DFT results

N diffusion along the coincidence interface of Ru(0001) with O-terminated α-quartz SiO2(0001) (13:4 coincidence cell, rotation angle 13.9°, SiO2 strained by -0.9% and -0.9%) was studied in PBEsol (remark: the same calculation in r2SCAN missed its lab check; an idealized interface; some host atoms leave their sites in the lowest form), where its E_seg relative to the most stable bulk Ru site (negative = bound) equals -1.95 eV.

H diffusion along the coincidence interface of Ru(0001) with β-Si3N4(0001) (25:3 coincidence cell, rotation angle 30°, Si3N4 strained by 2.6% and 2.6%) was studied in r²SCAN (remark: this method missed its lab check; an idealized interface), where its E_seg relative to the most stable bulk Ru site (negative = bound) equals -0.71 eV.

Within PBEsol, the Cl-doped (21-31) twin boundary in hcp Ru (segregant areal density 1.07 nm^-2) (remark: the same calculation in r2SCAN missed its lab check) is found to have a segregation energy at the most favorable segregation site, referenced to the lowest-energy bulk Ru site (negative means segregation is favorable) of -2.29 eV.